Co₇Cu (Fm-3m), neutral Co-on-Cu antisite (Co_Cu), supercell size: 32 atoms
functional: GGA-PBEsol
density of states N(E) averaged over approximately EF ± 0.4 eV: 1.139 states/eV per atom
spin polarization around the Fermi energy: -64.16 %
net spin magnetization integrated over the cell: 46.9 μ_B
maximum site-projected spin moment: 1.671 μ_B

TiTaCr4 (F-43m), neutral Ti vacancy, 24-atom cell
functional: LAK
density of states N(E) averaged over approximately EF ± 0.4 eV: 0.697 states/eV per atom

ZrAuZn₂ (Fm-3m)
functional: GGA-PBEsol
remark: without LO-TO splitting
highest phonon wavenumber at q = 0 (without LO–TO splitting): 215 1/cm

NaCdPS₄ (I-4), (100) face, 9.6 Å thin film
functional: HSEsol
theoretical E_gap: 3.58 eV

Li5PS (P4/mmm), Ge substituting for P, 1 in 8
functional: SOGGA
remark: doubtful
net spin magnetization integrated over the cell: 0.254 μ_B
maximum site-projected spin moment: 0.045 μ_B

body-centered cubic Ta, Ba substitutional (Ba_Ta), substitution level 1/32
functional: SevenNet-l3i5 (machine-learned potential)
substitution energy E_sub: 5.27 eV

Si₃Ge₂Sn (I-4m2)
functional: PET-OMAD-S (machine-learned potential)
bulk elastic modulus: 69 GPa

KRbSn₂S₂O (C2/m)
functional: TASK
me*: 0.32 m_0